Simulation summary

Crystal  Symmetry  Case  Method  Remark  Result
triclinic B1 H2 O5 P1  P1, No. 1  -  r2SCAN+D4  -  mass density 2.39 g/cm^3; energy above the lowest-energy combination of other phases 13 meV per atom
rhombohedral Ag4 Al3 Mg1 O8  R-3m, No. 166  -  r²SCAN  the magnetic order is undecided  total magnetic moment per atom 0.06 μ_B/atom
orthorhombic Ca1 O4 V3  Cmmm, No. 65  (021) facet, on: cation  r2SCAN+U  -  CO adsorption energy at a metal or metalloid cation site -1.29 eV; H2O adsorption energy at a metal or metalloid cation site -0.80 eV; E_ads(CO) − E_ads(H2O) on a metal or metalloid ion -0.49 eV
cubic Ag3 O4 S1  Fm-3m, No. 225  substitutional nitrogen on the oxygen site  r2SCAN, against HSE06's band edges  -  dopant acceptor ionization energy E_A − E_V 1.62 eV; depth ΔE of the deepest defect level from the closer of E_c and E_v 1.62 eV